Within PBEsol on HSE06 geometries, a pair made of C at an interstitial site and O at an interstitial site (C_i–O_i) in diamond cubic elemental silicon [#227] (charge +1, spin 1/2, about Cs symmetry, nucleus: Si with 1 C at 1.81 Å and 3 Si at 2.34 to 2.39 Å, 1.81 Å from the atom with the most spin) (remark: sensitive to the k-mesh) is found to have a net spin on the atom (in its Voronoi cell) of 0.024 electrons. Within HSE06, a W dopant on a Si site (WSi) in 4H-carborundum (4H polytype, charge 0, spin 1, on the quasi-cubic site of Si, about C3v symmetry, nucleus: Si with 4 C at 1.87 to 1.89 Å, 3.2 Å from the atom with the most spin, mean of 3 alike) is found to have a net spin on the atom (in its Voronoi cell) of 0.022 electrons, a net s spin on the atom (in its PAW sphere) of 0.006 electrons, a net p spin on the atom (in its PAW sphere) of 0.009 electrons and a net d spin on the atom (in its PAW sphere) of 0.001 electrons.